{"compound": "RhCp adsorbed on Si-terminated MnP-type RhSi(011) (axes b < a < c)", "method": "rev-vdW-DF2", "shortest bond from adsorbate Rh to surface Si [Å]": 2.33, "shortest bond from adsorbate Rh to surface Rh [Å]": 2.77, "longest Rh-C bond length within the adsorbate [Å]": 2.25, "longest C-C bond length within the adsorbate [Å]": 1.44}